Be2InGa3Sn2As8 (space group P-4, tetragonal), donors: 5, acceptors: 5, bias: 0.3 | HSE06 with spin-orbit coupling, on the junction's k-mesh | calculated band gap of the junction's crystal, with spin-orbit coupling 1.23 eV